Computed values

RPBE//rev-vdW-DF2 predicts that Zn(C₂H₅)₂Cl/Ru(0001) (remark: the same calculation in rev-vdW-DF2 missed its lab check) has a reaction energy to form it from solid zinc and gaseous CH₄, HCl and H₂ of 3.15 eV.
DD-PBE0 gives N on O's site in amorphous InGaZnO4 (at an O site originally bonded to Ga at 1.89 Å, Zn at 2.02 Å, In at 2.18 Å, Fermi level at the conduction band minimum, against ½N2 and ½O2) (remark: a learned potential made the glass; not checked against measurements, and a related check on crystals missed; a single hole may be bound too weakly; one site in one model) a formation energy at charge 0 of 4.51 eV.
optB88-vdW//rev-vdW-DF2 predicts that SiOC(CH₃)(CHC(CH₃)(O)) on Mo(111) (remark: the same calculation in rev-vdW-DF2 missed its lab check) has an E_f (vs. CH₄(g), H₂O(g), SiH₄(g), H₂(g)) of 1.16 eV.
DD-PBE0 gives a-In-Ga-Zn-O (In:Ga:Zn = 5:1:6) containing an Cl_i defect (at a site where it rests at charge -1 as a chloride ion, with Cl bonded to Zn at 2.32 Å, In at 2.52 Å, Zn at 2.60 Å, Zn at 2.79 Å, Fermi level at the conduction band minimum, against ½Cl2) (remark: a learned potential made the glass; not checked against measurements; one site in one model) a formation energy at charge -1 of -0.95 eV.
rev-vdW-DF2 gives Rh(cyclo[C(CH2)CHCHCHCH]) adsorbed on Rh(211) (remark: this method missed its lab check) a formation energy relative to Rh(s), CH₄(g) and H₂(g) of 4.37 eV.
rev-vdW-DF2 gives Al(N(CH3)2)Cp adsorbed on Al-terminated Al3Ti(110) (remark: this method missed its lab check) a reaction energy to form it from solid aluminum and gaseous CH₄, NH₃ and H₂ of 5.31 eV.